Calculated properties

1. AlAsSb (81.25% Sb)/GaSb heterojunction on In0.875Ga0.125As(001): HSE06 + spin-orbit coupling band offset CBM(GaSb) − CBM(AlAs0.1875Sb0.8125) -0.202 eV, band offset VBM(AlAs0.1875Sb0.8125) − VBM(GaSb) -0.591 eV, calculated bandgap of AlAs0.1875Sb0.8125 1.45 eV, calculated bandgap of GaSb 0.656 eV
2. SrZrO3/Sr0.5Pb0.5HfO3 on SrZrO3(001): a dielectric-dependent hybrid + spin-orbit coupling (remark: this method failed a lab check: barrier for electrons) band offset CBM(Sr0.5Pb0.5HfO3) − CBM(SrZrO3) -0.431 eV